Calculated properties

r2SCAN meta-GGA run on Sc2Se in P63/mmc finished: resistivity times mean free path, ρλ (along c) = 7.944 10⁻¹⁶ Ω m²
DFT (PBEsol) run on Pb4ZnS3Se2 in I4mm finished: formation energy = -0.49 eV/atom
HSE06 hybrid DFT run on In2GaAlAs3P in Cm finished: formation energy = -0.44 eV/atom
SCAN run on ordered Ca0.25Ba0.75 in Fm-3m finished: volume = 58.5 Å³/atom
HSE06 hybrid DFT run on Pb2Zn2S3Te in P3m1 finished: formation energy = -0.54 eV/atom
HSE06 hybrid DFT run on ScHfRuFe in F-43m finished: formation energy = -0.32 eV/atom
HSEsol run on Mg2Bi2O7 in C2/m (remark: without LO-TO splitting) finished: highest zone-center phonon = 866 cm-1
GFN1-xTB (tight binding) run on ordered Ga0.2Al0.8P in I-4 (remark: without LO-TO splitting) finished: highest zone-center phonon = 385 cm-1